crystal & space group & theory & result \\
\hline
Zr$_{6}$Ni$_{2}$N & C2/m & r2SCAN & elastic constant (C46) 3.6 GPa \\
ScHfPt$_{4}$In$_{2}$ & P-6m2 & r2SCAN & mean Bader basin volume (Sc) 10.8 Å³; mean Bader basin volume (Hf) 13.9 Å³; mean Bader basin volume (Pt) 22.6 Å³; mean Bader basin volume (In) 16.7 Å³ \\
C$_{8}$H$_{4}$MnO$_{4}$ & P2/c & r2SCAN+rVV10 & mean electron effective mass 7.50 m_e \\
LaCu$_{5}$Ag & Pnma & r2SCAN & mean Bader basin volume (La) 20.3 Å³; mean Bader basin volume (Cu) 14.0 Å³; mean Bader basin volume (Ag) 19.4 Å³ \\
V2Rh2Pd & P4/mbm & r2SCAN & nearest neighbours (V–Rh) 2.46 Å; nearest neighbours (Pd–Pd) 2.78 Å \\
Mg$_{2}$GaVN$_{4}$ & Pmn2$_{1}$ & r2SCAN & electrons per atom (filled shells, Ga 4s) 0.8; band centre from the valence band top (filled shells, Ga 4s) -8.14 eV; electrons per atom (filled shells, Ga 4p) 0.9; band centre from the valence band top (filled shells, Ga 4p) -3.24 eV; electrons per atom (filled shells, V 3d) 3.1; band centre from the valence band top (filled shells, V 3d) -2.70 eV \\
Ti$_{2}$Ni$_{2}$AlSb & I-42d & r2SCAN & energy above hull 0.0 meV/atom; cohesive energy 4.77 eV/atom; density 6.17 g/cm³; formation energy with spin-orbit coupling -0.631 eV/atom \\
Sr$_{6}$MgSi$_{2}$ & Immm & r2SCAN & mean Bader basin volume (Sr) 27.6 Å³; mean Bader basin volume (Mg) 70.3 Å³; mean Bader basin volume (Si) 44.9 Å³ \\